DFT results

Calculations on holes in bismuth metasilicate (C2/c) with HSE06+SOC yield a peak thermoelectric power factor per relaxation time at 300 K of 16 ×10¹⁰ W/(m K² s), a peak thermoelectric power factor per relaxation time at 600 K of 19 ×10¹⁰ W/(m K² s) and a peak thermoelectric power factor per relaxation time at 900 K of 19 ×10¹⁰ W/(m K² s).